Computed values

Compound & Symmetry & Functional & Result \\
\hline
WVKCl$_6$ & P1 & HSE06 & calculated least direct gap 2.93 eV; density 3.00 g/cm³ \\
Ca2NiReO6 & P21/c & r2SCAN & density 6.17 g/cm³; energy above competing phases -15 meV/atom; cohesive energy 5.68 eV/atom; states at Fermi level 0.13 per eV per atom \\
Cu$_4$PtLa & F-43m & r2SCAN & calculated band gap 0.0 eV \\
In$_2$Pb$_2$Sb$_2$Te$_3$ & R-3m & r²SCAN+rVV10 & calculated least direct gap 0.28 eV \\
AlCoFeZr & F-43m & r2SCAN & net moment 0.0 μB per atom \\
LaTeI & Pmmn & r²SCAN+rVV10 & volume 43 Å³ per atom \\
matlockite-type bismuth(III) oxyiodide & - & r²SCANh & net moment 0.0 μB per atom \\
Cd$_3$SrK$_2$ & P6$_3$/mmc & PBE & net moment 0.0 μB per atom \\
InTaRu$_2$ & Fm-3m & r2SCAN & net moment 0.0 μB per atom \\
CsCrF3 & P4/mmm & r²SCAN+U & largest atomic moment 3.22 μB; magnetisation 0.00 T; lead of parallel spins over the best other order -9 meV per magnetic atom \\
MgBa$_2$TeO$_6$ & Fm-3m & PBE & net moment 0.0 μB per atom \\
GdYIr3Ga & R3m & PBE & energy of formation -0.8 eV per atom \\
Ni$_5$Co$_{12}$Y$_2$ & R3m & PBEsol & largest atomic moment 1.59 μB; magnetisation 1.00 T; size of the spin polarisation at Fermi level 65 %; lead of parallel spins over the best other order 113 meV per magnetic atom \\
LaVO2N & P212121 & PBEsol & volume 11 Å³ per atom \\
Mn$_2$SrO$_4$ & Ama2 & r²SCAN+rVV10 & volume 12 Å³ per atom \\
Pd$_3$CsS$_4$ & P6/mmm & r2SCAN & energy of formation -0.6 eV per atom \\